Relaxed structures from a DFT study of Si on Hf's site near the interface of monoclinic HfO2(001) on amorphous SiO2

They can include metastable forms and reference structures, such as a clean host or a free molecule. Learned potentials proposed many of the starting structures, and made any amorphous part.

A periodic cell (Hf49O178Si40, charge +1, net moment 1 μB), relaxed in r2SCAN:
267
Lattice="11.4649 0 0 0.1224 11.5557 0 0 0 26.6217" pbc="T T T"
O 0.535 4.03 0.025
O 10.503 1.777 0.078
O 8.019 8.746 0.091
O 3.41 11.141 0.082
O 6.095 4.181 0.229
Si 3.873 6.496 0.447
O 2.86 7.866 0.412
O 2.771 2.184 0.47
O 9.606 5.212 0.537
O 0.733 9.194 0.514
O 7.454 0.21 0.629
O 5.372 7.055 0.615
Hf 5.672 11.395 0.711
Hf 9.998 9.048 1.066
Hf 0.775 2.202 1.212
Hf 7.689 4.493 1.218
Hf 4.675 3.225 1.302
Hf 9.099 0.811 1.411
O 3.636 5.179 1.43
Hf 0.075 5.538 1.605
Hf 6.75 7.972 1.663
Hf 2.369 10.059 1.664
O 1.185 0.297 1.804
O 8.262 2.693 1.772
O 5.842 9.729 1.895
O 10.582 7.342 1.973
O 5.444 1.515 2.316
O 7.689 6.182 2.411
O 10.096 10.689 2.39
O 0.886 3.761 2.522
O 10.778 1.753 2.722
O 8.562 8.683 2.708
O 6.243 4.049 2.775
O 1.537 6.283 2.833
O 3.199 8.553 2.776
O 3.876 11.054 2.756
O 3.503 2.991 3.104
O 10.269 5.116 3.208
O 8.119 0.587 3.281
O 1.108 9.763 3.283
O 5.84 7.597 3.454
Hf 0.179 0.045 3.683
Hf 7.108 2.326 3.672
Hf 2.533 4.709 3.709
Hf 9.453 6.992 3.718
Hf 4.793 9.395 3.78
Hf 3.938 1.154 3.982
Hf 8.622 10.327 4.122
Hf 10.821 3.366 4.16
Hf 6.263 5.708 4.16
Hf 1.753 7.961 4.163
O 1.913 0.855 4.379
O 4.269 5.422 4.441
O 8.822 3.059 4.487
O 6.635 10.054 4.469
O 11.173 7.591 4.554
O 5.823 1.355 4.995
O 1.287 3.707 5.077
O 8.186 5.956 5.087
O 10.507 10.6 5.056
O 3.658 8.269 5.236
O 11.136 1.515 5.34
O 4.334 10.781 5.343
O 6.57 3.813 5.357
O 2.038 6.128 5.412
O 8.911 8.421 5.369
O 3.563 2.135 5.844
O 10.467 4.409 5.946
O 1.334 9.013 5.918
O 8.244 11.338 5.93
O 5.93 6.61 6.035
Hf 1.578 1.77 6.292
Hf 8.446 4.085 6.345
Hf 10.818 8.649 6.348
Hf 6.243 10.988 6.304
Hf 3.904 6.397 6.396
Hf 9.876 0.448 6.724
Hf 5.29 2.786 6.71
Hf 0.741 5.097 6.798
Hf 7.668 7.373 6.793
Hf 3.09 9.682 6.768
O 2.123 11.489 7.03
O 8.944 2.269 7.121
O 4.353 4.566 7.137
O 6.682 9.148 7.097
O 11.295 6.89 7.231
O 6.179 1.079 7.639
O 10.857 10.302 7.645
O 1.626 3.379 7.695
O 8.553 5.676 7.755
O 3.981 7.971 7.802
O 0.075 1.315 7.949
O 4.757 10.54 7.934
O 6.987 3.653 7.983
O 2.418 5.938 8.037
O 9.325 8.218 8.028
O 8.802 0.109 8.519
O 4.235 2.446 8.513
O 1.982 9.327 8.511
O 11.132 4.734 8.615
O 6.646 7.055 8.679
Hf 7.888 1.903 8.906
Hf 1.064 11.142 8.886
Hf 3.304 4.236 8.979
Hf 5.647 8.829 8.959
Hf 10.21 6.544 9.08
Hf 4.679 0.624 9.287
Hf 0.139 2.919 9.378
Hf 7.082 5.228 9.444
Hf 9.365 9.855 9.366
Hf 2.48 7.578 9.474
O 2.684 0.273 9.665
O 7.377 9.553 9.726
O 9.615 2.466 9.859
O 5.078 4.906 9.86
O 0.511 7.12 9.924
O 6.572 0.862 10.241
O 11.248 10.152 10.207
O 2.008 3.2 10.295
O 8.952 5.403 10.4
O 4.423 7.755 10.406
O 7.314 3.314 10.533
O 5.118 10.254 10.515
O 0.441 1.017 10.552
O 2.818 5.627 10.637
O 9.676 7.943 10.727
O 4.298 1.644 11.063
O 2.1 8.856 11.116
O 8.955 10.974 11.136
O 11.237 3.888 11.258
Hf 2.297 1.224 11.537
O 6.705 6.127 11.522
Hf 9.2 3.643 11.598
Hf 4.699 5.931 11.644
Hf 7.047 10.473 11.608
Hf 0.105 8.263 11.726
Hf 6.116 2.208 11.797
Hf 10.74 11.549 11.844
Hf 3.849 9.478 11.915
Hf 1.543 4.607 12.039
Hf 8.407 7.044 12.389
O 7.515 8.771 12.375
O 3.015 11.159 12.35
O 4.995 3.862 12.493
O 1.46 6.891 12.582
O 10.978 9.843 12.719
O 9.627 1.674 12.79
O 2.526 2.9 12.847
O 7.199 0.681 12.874
O 7.593 3.085 13.048
O 4.007 7.715 13.008
O 9.345 4.941 13.106
O 5.451 10.513 13.086
O 0.68 0.659 13.16
O 10.482 7.072 13.163
O 3.279 5.396 13.279
Si 3.984 3.104 13.55
O 4.763 1.594 13.603
Si 8.239 1.717 13.646
Si 2.714 6.89 13.603
O 0.469 4.786 13.661
Si 10.583 5.591 13.953
Si 5.025 0.048 14.248
O 1.594 9.825 14.267
O 8.111 6.951 14.37
Si 0.829 11.294 14.483
O 3.876 3.506 15.065
O 2.309 7.405 15.083
O 3.927 11.01 15.084
O 10.795 11.028 15.096
O 8.203 1.68 15.267
O 6.135 0.249 15.39
Si 1.599 8.794 15.538
O 10.422 5.402 15.557
O 8.941 9.146 15.606
O 1.537 0.425 15.716
Si 8.243 7.673 15.79
O 11.509 8.611 15.918
Si 10.36 9.768 16.037
Si 6.897 1.383 16.238
Si 2.905 11.12 16.316
O 6.004 2.738 16.435
O 6.767 7.799 16.413
Si 4.612 3.586 16.489
O 2.417 9.603 16.696
O 4.782 5.168 16.756
O 9.062 6.921 17.004
Si 10.284 5.871 17.099
O 3.549 2.979 17.534
O 3.444 0.319 17.569
O 0.19 6.582 17.593
O 10.325 10.266 17.56
O 7.234 0.769 17.696
O 4.593 7.712 17.69
Si 6.116 8.294 17.789
O 6.395 9.874 17.845
Si 4.229 6.143 17.931
O 2.653 5.983 18.148
O 10.044 4.708 18.252
Si 3.118 1.688 18.384
O 1.547 1.699 18.727
Si 7.084 11.059 18.703
Si 1.239 6.379 18.797
Si 10.122 10.566 19.121
O 5.031 5.626 19.24
O 6.704 7.669 19.186
O 8.517 10.681 19.381
O 10.789 0.367 19.486
O 4.041 1.721 19.695
Si 10.748 4.389 19.712
O 1.386 7.732 19.653
O 0.686 5.199 19.755
O 5.974 11.328 19.847
Si 0.428 1.471 19.878
O 11.059 2.84 20.006
Si 6.192 6.399 20.041
O 10.8 9.389 20.026
O 7.426 5.417 20.344
O 1.877 10.143 20.493
Si 0.802 8.919 20.551
Si 4.883 0.758 20.669
O 9.839 4.857 20.978
O 1.235 1.021 21.24
O 5.945 1.658 21.482
O 5.501 6.78 21.476
O 3.744 0.004 21.577
Si 8.364 4.981 21.584
Si 2.26 11.263 21.613
O 5.277 4.126 21.947
O 0.714 8.454 22.116
O 7.8 3.559 22.193
Si 6.302 2.941 22.362
Si 5.048 5.627 22.511
O 8.285 6.148 22.742
O 3.524 5.7 22.988
O 1.803 10.636 23.067
Si 0.92 9.312 23.472
O 6.048 2.402 23.885
O 5.952 5.769 23.855
Si 7.34 6.552 24.005
O 10.924 9.687 24.049
O 10.155 0.591 24.305
O 1.61 4.742 24.297
O 7.057 8.112 24.274
O 11.331 2.856 24.389
Si 3.17 5.034 24.417
O 8.365 10.28 24.478
O 3.547 1.23 24.588
O 10.537 5.283 24.692
O 1.624 8.456 24.675
O 4.01 3.716 24.821
Si 9.887 10.652 24.8
Si 4.776 2.297 24.851
Si 0.29 4.275 25.036
Si 11.118 1.498 25.187
Si 7.308 9.357 25.292
O 8.069 6.005 25.367
O 3.511 6.076 25.564
O 1.119 0.904 25.663
Si 9.636 6.054 25.765
O 6.002 10.159 25.755
Si 2.741 0.93 25.97
O 10.114 7.621 25.964
Si 1.432 8.023 26.221
O 5.202 1.796 26.356
O 10.032 10.679 26.421
O 0.625 6.63 26.461

A periodic cell (Hf49O178Si40, charge -1, net moment 1 μB), relaxed in r2SCAN:
267
Lattice="11.4649 0 0 0.1224 11.5557 0 0 0 26.6217" pbc="T T T"
O 10.492 1.817 0.091
O 0.532 4.038 0.054
O 1.034 6.671 0.077
O 2.932 8.639 0.145
O 7.916 8.832 0.128
O 3.465 11.297 0.075
O 6.222 4.077 0.262
O 2.797 2.277 0.492
O 9.668 5.289 0.535
O 0.605 9.248 0.517
O 7.432 0.208 0.673
O 5.547 6.807 0.723
Hf 5.638 11.347 0.725
Si 3.957 6.394 0.776
Hf 10.029 8.994 0.967
Hf 0.79 2.214 1.219
Hf 7.796 4.48 1.237
Hf 9.116 0.767 1.396
Hf 4.785 3.147 1.352
O 3.744 4.93 1.617
Hf 0.201 5.601 1.562
Hf 2.421 10.033 1.553
Hf 6.827 7.929 1.671
O 1.199 0.305 1.769
O 8.335 2.679 1.812
O 5.834 9.644 1.866
O 10.64 7.341 1.999
O 5.528 1.462 2.368
O 10.116 10.682 2.396
O 0.962 3.756 2.531
O 7.774 6.145 2.48
O 10.822 1.754 2.735
O 8.608 8.646 2.721
O 3.951 11.037 2.704
O 6.323 4.023 2.81
O 3.231 8.536 2.754
O 1.622 6.247 2.904
O 3.571 2.885 3.181
O 10.341 5.102 3.228
O 8.168 0.565 3.306
O 1.15 9.729 3.259
O 5.894 7.565 3.493
Hf 0.35 11.55 3.631
Hf 7.17 2.296 3.685
Hf 2.629 4.646 3.688
Hf 9.519 6.955 3.702
Hf 4.827 9.344 3.737
Hf 3.994 1.077 3.996
Hf 10.887 3.361 4.133
Hf 1.801 7.947 4.13
Hf 8.682 10.29 4.088
Hf 6.332 5.682 4.167
O 1.96 0.793 4.394
O 6.677 10.047 4.449
O 8.881 3.046 4.509
O 4.34 5.38 4.481
O 11.229 7.565 4.576
O 5.879 1.316 5.033
O 1.342 3.656 5.089
O 8.241 5.924 5.126
O 10.554 10.558 5.055
O 3.699 8.225 5.231
O 11.175 1.476 5.343
O 4.371 10.73 5.333
O 6.622 3.776 5.387
O 2.095 6.083 5.446
O 8.956 8.391 5.383
O 3.612 2.069 5.888
O 1.384 8.993 5.922
O 8.294 11.3 5.938
O 10.526 4.381 5.966
O 5.984 6.578 6.064
Hf 1.615 1.736 6.268
Hf 8.507 4.059 6.338
Hf 10.87 8.624 6.33
Hf 6.296 10.961 6.273
Hf 3.953 6.364 6.385
Hf 9.926 0.417 6.695
Hf 5.335 2.748 6.707
Hf 3.134 9.649 6.746
Hf 0.798 5.068 6.78
Hf 7.723 7.345 6.782
O 2.164 11.454 7.045
O 8.99 2.237 7.133
O 6.724 9.118 7.099
O 4.393 4.529 7.154
O 11.339 6.861 7.243
O 10.902 10.282 7.649
O 6.23 1.05 7.657
O 1.672 3.355 7.709
O 8.601 5.654 7.779
O 4.025 7.951 7.806
O 4.801 10.521 7.932
O 0.12 1.293 7.955
O 7.04 3.63 7.999
O 9.371 8.196 8.04
O 2.467 5.917 8.059
O 8.848 0.084 8.525
O 4.291 2.421 8.542
O 2.023 9.297 8.514
O 11.176 4.709 8.634
O 6.689 7.033 8.698
Hf 7.932 1.873 8.895
Hf 5.69 8.805 8.94
Hf 1.107 11.114 8.869
Hf 3.343 4.206 8.972
Hf 10.255 6.517 9.066
Hf 4.728 0.593 9.278
Hf 9.404 9.837 9.348
Hf 0.183 2.893 9.365
Hf 7.126 5.202 9.43
Hf 2.519 7.555 9.457
O 2.73 0.241 9.677
O 7.417 9.534 9.729
O 9.658 2.439 9.875
O 5.118 4.888 9.87
O 0.55 7.106 9.928
O 11.28 10.122 10.209
O 6.612 0.833 10.253
O 2.043 3.168 10.307
O 8.983 5.381 10.416
O 4.452 7.728 10.415
O 0.482 0.988 10.549
O 7.352 3.289 10.539
O 5.157 10.226 10.516
O 2.849 5.593 10.646
O 9.709 7.913 10.742
O 4.34 1.611 11.078
O 2.13 8.847 11.117
O 8.987 10.957 11.14
O 11.274 3.866 11.269
Hf 2.337 1.199 11.525
O 6.736 6.113 11.541
Hf 9.236 3.627 11.591
Hf 4.732 5.918 11.631
Hf 7.082 10.452 11.599
Hf 0.135 8.254 11.711
Hf 6.154 2.189 11.79
Hf 10.771 11.533 11.828
Hf 3.874 9.462 11.904
Hf 1.577 4.582 12.03
Hf 8.439 7.024 12.375
O 7.555 8.755 12.381
O 3.051 11.143 12.374
O 5.027 3.839 12.497
O 1.483 6.879 12.572
O 11.02 9.837 12.72
O 9.659 1.648 12.807
O 7.226 0.663 12.884
O 2.555 2.879 12.851
O 4.023 7.724 13.029
O 7.627 3.07 13.054
O 9.382 4.927 13.108
O 5.484 10.49 13.091
O 0.709 0.651 13.153
O 10.509 7.069 13.184
O 3.312 5.393 13.276
Si 4.014 3.082 13.544
O 4.787 1.575 13.624
Si 8.266 1.701 13.648
Si 2.733 6.882 13.594
O 0.511 4.781 13.67
Si 10.619 5.581 13.945
Si 5.045 0.024 14.245
O 1.61 9.806 14.27
O 8.099 6.93 14.369
Si 0.844 11.276 14.463
O 3.899 3.514 15.055
O 2.302 7.383 15.08
O 3.952 10.986 15.094
O 10.805 11.024 15.075
O 8.212 1.671 15.276
O 6.151 0.226 15.397
Si 1.604 8.776 15.536
O 10.44 5.391 15.552
O 8.947 9.133 15.576
O 1.548 0.401 15.707
Si 8.237 7.666 15.775
O 11.513 8.618 15.931
Si 10.357 9.77 16.012
Si 6.902 1.371 16.235
Si 2.913 11.094 16.308
O 6.001 2.72 16.441
O 6.775 7.829 16.43
Si 4.608 3.567 16.489
O 2.427 9.579 16.695
O 4.787 5.142 16.794
O 9.052 6.909 16.991
Si 10.277 5.864 17.085
O 3.522 2.951 17.505
O 10.276 10.304 17.521
O 3.429 0.296 17.573
O 0.167 6.588 17.596
O 7.228 0.769 17.702
O 4.574 7.701 17.657
Si 6.085 8.308 17.792
Si 4.207 6.139 17.936
O 6.328 9.896 17.862
O 2.628 5.977 18.126
O 10.035 4.692 18.227
Si 3.083 1.67 18.369
O 1.508 1.681 18.699
Si 7.048 11.07 18.714
Si 1.221 6.376 18.794
Si 10.087 10.566 19.09
O 6.638 7.707 19.21
O 4.974 5.664 19.277
O 8.483 10.663 19.371
O 10.746 0.367 19.475
O 1.379 7.725 19.649
O 3.991 1.726 19.686
Si 10.723 4.384 19.698
O 0.666 5.19 19.743
Si 0.398 1.461 19.866
O 10.777 9.371 19.946
O 5.963 11.376 19.87
O 11.038 2.835 19.99
Si 6.133 6.441 20.084
O 7.384 5.471 20.34
Si 0.766 8.92 20.527
O 1.842 10.144 20.467
Si 4.84 0.791 20.683
O 9.797 4.861 20.938
O 1.204 1.012 21.22
O 5.865 1.737 21.481
O 5.451 6.822 21.515
O 3.705 0.005 21.566
Si 8.334 5.029 21.574
Si 2.22 11.247 21.611
O 5.197 4.196 22.008
O 0.612 8.474 22.077
O 7.742 3.614 22.161
Si 6.244 3.01 22.379
Si 5.036 5.699 22.61
O 8.312 6.208 22.705
O 1.754 10.61 23.043
O 3.569 5.861 23.21
Si 0.809 9.312 23.456
O 6.064 2.441 23.89
O 6.036 5.792 23.872
Si 7.413 6.592 24.024
O 10.825 9.789 23.97
O 10.141 0.676 24.319
O 7.104 8.148 24.28
O 11.274 2.964 24.404
O 1.733 4.693 24.415
O 8.307 10.372 24.496
O 3.532 1.402 24.574
Si 3.247 5.144 24.639
O 1.42 8.391 24.622
O 10.697 5.465 24.743
Si 9.834 10.737 24.806
Si 4.82 2.377 24.902
O 4.167 3.848 24.948
Si 0.336 4.345 25.08
Si 11.102 1.592 25.2
O 8.154 5.98 25.326
Si 7.277 9.407 25.315
O 1.132 1.033 25.656
O 5.947 10.206 25.711
O 3.534 6.143 25.835
Si 9.702 6.2 25.785
Si 2.763 1.059 25.972
O 10.067 7.733 25.974
Si 1.487 8.154 26.239
O 5.234 1.771 26.36
O 9.987 10.753 26.423

A periodic cell (Hf49O178Si40, charge -2), relaxed in r2SCAN:
267
Lattice="11.4649 0 0 0.1224 11.5557 0 0 0 26.6217" pbc="T T T"
O 10.46 1.859 0.098
O 0.486 4.064 0.113
O 1.04 6.684 0.095
O 2.866 8.71 0.142
O 7.853 8.796 0.118
O 3.399 11.301 0.055
O 6.293 3.663 0.229
O 2.754 2.301 0.499
O 9.612 5.343 0.518
O 6.283 6.138 0.526
O 0.536 9.261 0.541
O 7.379 0.222 0.682
Hf 5.59 11.296 0.715
Si 4.552 6.407 0.798
Hf 9.948 9.014 0.969
Hf 0.753 2.235 1.24
Hf 7.68 4.567 1.181
Hf 4.739 3.105 1.319
Hf 9.051 0.827 1.403
Hf 2.373 10.056 1.546
O 3.936 5.005 1.602
Hf 0.178 5.637 1.582
Hf 6.715 7.804 1.629
O 1.163 0.328 1.78
O 5.804 9.611 1.844
O 8.335 2.737 1.853
O 10.607 7.374 2.007
O 5.502 1.477 2.382
O 10.073 10.718 2.397
O 0.955 3.783 2.549
O 7.802 6.147 2.608
O 8.544 8.671 2.701
O 3.943 11.059 2.674
O 10.801 1.786 2.752
O 6.294 4.067 2.794
O 3.182 8.573 2.768
O 1.642 6.268 2.886
O 3.533 2.9 3.178
O 8.136 0.596 3.314
O 10.359 5.147 3.266
O 1.105 9.749 3.272
O 5.907 7.569 3.536
Hf 0.194 0.011 3.629
Hf 7.164 2.349 3.649
Hf 2.635 4.671 3.68
Hf 9.471 6.99 3.696
Hf 4.816 9.339 3.694
Hf 3.986 1.087 3.981
Hf 10.873 3.394 4.135
Hf 1.777 7.968 4.127
Hf 8.648 10.305 4.06
Hf 6.341 5.683 4.194
O 1.941 0.808 4.393
O 6.648 10.082 4.435
O 8.87 3.075 4.532
O 4.332 5.393 4.504
O 11.212 7.587 4.582
O 5.861 1.342 5.035
O 1.335 3.681 5.096
O 10.523 10.571 5.056
O 8.243 5.941 5.19
O 3.684 8.233 5.232
O 11.156 1.49 5.35
O 4.345 10.742 5.312
O 6.609 3.796 5.389
O 2.074 6.102 5.444
O 8.927 8.414 5.376
O 3.596 2.086 5.887
O 1.368 9.017 5.928
O 8.271 11.314 5.939
O 10.519 4.385 5.994
O 5.971 6.586 6.098
Hf 6.274 10.986 6.247
Hf 1.601 1.753 6.252
Hf 8.498 4.077 6.345
Hf 10.851 8.644 6.311
Hf 3.939 6.383 6.377
Hf 9.903 0.43 6.684
Hf 5.319 2.759 6.693
Hf 3.124 9.668 6.726
Hf 0.789 5.087 6.774
Hf 7.711 7.363 6.788
O 2.149 11.473 7.045
O 8.976 2.25 7.143
O 6.7 9.137 7.094
O 4.371 4.54 7.155
O 11.319 6.879 7.245
O 10.885 10.302 7.649
O 6.216 1.07 7.659
O 1.657 3.375 7.714
O 8.59 5.67 7.815
O 4.01 7.974 7.808
O 4.781 10.546 7.922
O 0.104 1.312 7.957
O 7.024 3.65 8.002
O 9.354 8.218 8.036
O 2.453 5.94 8.058
O 8.833 0.101 8.528
O 4.273 2.434 8.54
O 2.01 9.316 8.511
O 11.165 4.73 8.649
O 6.676 7.056 8.716
Hf 7.916 1.888 8.888
Hf 5.674 8.826 8.924
Hf 1.092 11.131 8.855
Hf 3.326 4.218 8.958
Hf 10.241 6.535 9.057
Hf 4.715 0.609 9.267
Hf 9.391 9.855 9.336
Hf 0.168 2.907 9.356
Hf 7.113 5.22 9.43
Hf 2.504 7.577 9.442
O 2.716 0.253 9.678
O 7.402 9.558 9.721
O 9.641 2.455 9.882
O 5.101 4.903 9.867
O 0.536 7.132 9.925
O 11.264 10.137 10.208
O 6.595 0.846 10.253
O 2.026 3.178 10.307
O 8.964 5.41 10.446
O 4.43 7.743 10.416
O 0.466 1.002 10.547
O 7.337 3.305 10.541
O 5.14 10.239 10.508
O 2.827 5.605 10.639
O 9.692 7.935 10.732
O 4.325 1.625 11.078
O 2.112 8.873 11.113
O 8.969 10.974 11.139
O 11.259 3.877 11.274
Hf 2.323 1.209 11.514
O 6.712 6.126 11.542
Hf 9.222 3.643 11.59
Hf 4.71 5.935 11.616
Hf 7.067 10.463 11.588
Hf 0.12 8.28 11.696
Hf 6.138 2.204 11.783
Hf 10.751 11.552 11.817
Hf 3.854 9.478 11.895
Hf 1.565 4.592 12.014
Hf 8.425 7.031 12.347
O 7.546 8.765 12.368
O 3.038 11.16 12.382
O 5.008 3.847 12.497
O 1.464 6.905 12.565
O 11.003 9.86 12.72
O 9.639 1.658 12.817
O 2.534 2.888 12.847
O 7.204 0.675 12.884
O 4.002 7.75 13.032
O 7.606 3.083 13.057
O 9.376 4.928 13.121
O 5.471 10.494 13.087
O 0.683 0.66 13.154
O 10.489 7.084 13.166
O 3.295 5.412 13.264
Si 3.994 3.086 13.535
O 4.763 1.58 13.626
Si 8.242 1.713 13.647
Si 2.714 6.898 13.582
O 0.51 4.803 13.665
Si 10.616 5.602 13.931
Si 5.019 0.027 14.235
O 8.062 6.928 14.346
O 1.586 9.806 14.263
Si 0.812 11.272 14.452
O 3.872 3.521 15.045
O 2.283 7.383 15.076
O 3.929 10.978 15.085
O 10.778 11.016 15.081
O 8.177 1.683 15.278
O 6.119 0.231 15.396
O 10.454 5.441 15.543
Si 1.579 8.773 15.524
O 8.92 9.115 15.576
O 1.52 0.397 15.697
Si 8.185 7.656 15.753
O 11.488 8.606 15.913
Si 10.33 9.754 16.005
Si 6.867 1.375 16.233
Si 2.885 11.091 16.293
O 6.72 7.841 16.398
O 5.961 2.722 16.451
Si 4.567 3.57 16.484
O 2.394 9.579 16.689
O 4.735 5.146 16.791
O 8.964 6.872 16.976
Si 10.227 5.874 17.074
O 3.473 2.95 17.491
O 10.25 10.276 17.519
O 3.406 0.293 17.556
O 4.515 7.711 17.62
O 7.196 0.765 17.698
O 11.522 6.654 17.654
Si 6.032 8.304 17.767
Si 4.124 6.156 17.907
O 6.29 9.889 17.856
O 2.537 6.011 18.058
O 10.015 4.655 18.169
Si 3.047 1.662 18.353
O 1.473 1.658 18.681
Si 7.015 11.062 18.706
Si 1.157 6.39 18.797
Si 10.056 10.545 19.085
O 6.566 7.681 19.181
O 4.843 5.687 19.273
O 8.45 10.647 19.358
O 10.714 0.347 19.467
Si 10.683 4.358 19.65
O 3.956 1.722 19.667
O 0.625 5.167 19.714
O 1.352 7.704 19.696
Si 0.367 1.442 19.852
O 10.746 9.354 19.946
O 5.932 11.373 19.862
O 11.003 2.815 19.963
Si 6.044 6.421 20.058
O 7.277 5.413 20.259
O 1.808 10.138 20.472
Si 0.731 8.916 20.551
Si 4.809 0.795 20.67
O 9.719 4.839 20.852
O 1.174 1.008 21.207
O 5.834 1.755 21.445
Si 8.26 5.031 21.492
O 5.398 6.809 21.501
O 3.676 0.007 21.552
Si 2.193 11.246 21.614
O 5.115 4.192 22.017
O 7.677 3.639 22.142
O 0.563 8.493 22.1
Si 6.184 3.018 22.373
O 8.269 6.275 22.542
Si 5.013 5.701 22.627
O 1.737 10.616 23.045
O 3.597 5.905 23.319
Si 0.769 9.337 23.481
O 6.088 5.768 23.821
O 6.001 2.414 23.865
Si 7.447 6.611 23.929
O 10.795 9.86 23.967
O 7.105 8.152 24.233
O 10.101 0.739 24.337
O 11.353 3.01 24.429
O 3.422 1.487 24.531
O 8.276 10.387 24.501
O 1.843 4.766 24.618
O 1.36 8.407 24.64
Si 3.365 5.224 24.795
O 10.79 5.517 24.758
Si 9.795 10.789 24.82
Si 4.774 2.366 24.903
O 4.234 3.877 25.057
Si 0.398 4.389 25.14
O 8.26 5.949 25.134
Si 11.09 1.638 25.216
Si 7.254 9.392 25.305
O 1.094 1.036 25.682
O 5.909 10.175 25.686
Si 9.727 6.225 25.756
O 3.807 6.244 25.933
Si 2.736 1.085 25.969
O 10.05 7.768 25.963
O 5.09 1.631 26.317
Si 1.44 8.182 26.267
O 9.937 10.785 26.431
